Calculated properties

Formula, Space group, System, Theory, Mean distance to the nearest neighbour [Å], Distance between the film's outermost nuclei [Å], Shortest distance between two atoms [Å]
zinc-blende CdS, F-43m, "(110) surface, 4.2 Å film", DFT (PBEsol), 2.448, 2.436, 2.448